DFT results

Crystal; Space group; Case; Theory; Remark; Result
Zn2Cd6SSe7; P3m1, trigonal; neutral Se vacancy defect (VSe) (site 5 of 7), 48-atom host supercell; r2SCAN; -; "calculated maximum gap around the Fermi energy 1.078 eV; calculated ε(lowest unoccupied) − ε(highest occupied) 1.078 eV"
Pd2La2O5; P42/m, tetragonal; (110)-oriented surface, 9.4-Å-thick slab; HISS; -; calculated electronic band gap 2.84 eV
Zr2Hf2S3Se5; P1, triclinic; neutral S vacancy defect (VS) (site 3 of 3), 24-atom simulation cell, with respect to the elemental phases; LDA; doubtful: it includes the strain energy of another functional's geometry; defect formation energy 4.44 eV
Al4Sc3YO12; Pm, monoclinic; -; PBEsol; -; static dielectric constant 19.0
IrF3; R-3c, rhombohedral; (10-10)-oriented surface, 4.3-Å-thick slab; PBEsol; -; specific surface energy 0.79 J/m^2
Zn2AgMg5; Fmmm, orthorhombic; substitutional Al on the Zn site (AlZn), 1 of 8 replaced; AM05; doubtful: it includes the strain energy of another functional's geometry; substitution energy E_sub 0.45 eV
InHgTlCl6; P312, trigonal; neutral interstitial In (In_i), 27-atom host supercell; r2SCAN; -; largest displacement of a host atom 3.133 Å
MgCaBa3; Cmcm, orthorhombic; (010)-oriented surface, 12.1-Å-thick slab; MACE-MPA-0 (machine-learned potential); -; specific surface energy 0.18 J/m^2
Mg2MoWSe8; P2; -; PET-OMAD-S (machine-learned potential); -; average volume per atom 23.0 Å³ per atom
VNbTaN3; P3m1, trigonal; -; PET-OMAD-S (machine-learned potential); -; "second-order elastic constant C44 196.9 GPa; Voigt-Reuss-Hill Poisson ratio ν_VRH 0.225"
CuBi2O4; I4/mmm, tetragonal; (100)-oriented surface, 5.9-Å-thick slab; PBEsol; -; specific surface energy 0.83 J/m^2
MnMg3O4; Cmmm, orthorhombic; -; HSE06; -; "calculated maximum gap around the Fermi energy 3.875 eV; calculated ε(lowest unoccupied) − ε(highest occupied) 3.875 eV; maximum atom-resolved spin moment 4.536 μ_B"
Al2GaSc2N5; R-3m, rhombohedral; neutral Al antisite on the Ga site (AlGa), 40-atom simulation cell, with respect to the elemental phases; r2SCAN; -; defect formation energy -2.42 eV
Ga2Sc3N5; Immm, orthorhombic; -; LDA; doubtful: it includes the strain energy of another functional's geometry; enthalpy of formation -1.52 eV atom⁻¹
Li2MgZnN2; R3m; (11-20) surface, 8.7 Å film; HSE06; -; IP 4.38 eV
Ba2NH; P-3m1, trigonal; (11-20)-oriented surface, 7.7-Å-thick slab; SCAN; doubtful: it includes the strain energy of another functional's geometry; specific surface energy 0.47 J/m^2